Calculated properties

tetragonal ordered Mg0.4Hg0.6Te [I-4m2] by r2SCAN0 -> theoretical direct band gap 1.788 eV
orthorhombic LiNO2 [Imm2] by HSE06 -> theoretical direct band gap 4.305 eV